Computed values

Compound  Symmetry  System  Method  Remark  Result
V2Cu2O6Te  C2/m  -  PBE+U  -  largest spin moment on one atom 1.920 μB
TiHfPb2O6  R3m  -  PBEsol  doubtful  shear modulus (Hill average) 50.49 GPa; Young's modulus (Hill average) 135.6 GPa
MoHfSi2C4  P3m1  -1% biaxial strain in the (0001) plane  PET-OMat-S (machine-learned potential)  -  energy relative to the unstrained cell 2.892 meV/atom; mean in-plane stress, positive in tension -3.762 GPa
CrNbO4  Cmmm  spins ferromagnetic  r²SCAN  -  magnetic moment 0.50 μB per atom
ordered Ni3Ga0.5Al0.5  P4/mmm  +3% biaxial strain in the (001) plane, other dimensions held  PBEsol  -  magnetic moment 0.18 μB per atom
AgCo7Ta4  C2/m  -  PBE  -  density of states within about 0.4 eV of the Fermi level 1.321 states/eV per atom
PbSiC2  P63mc  -  PBE  -  lowest optical phonon at the zone centre (negative if imaginary) 52.14 cm⁻¹
Zn3CdMg2O6  Cm  -2.25% uniaxial strain along [001], other dimensions held  PBEsol  doubtful  mean electronic relative permittivity 4.447; long-wavelength refractive index (mean over directions) 2.109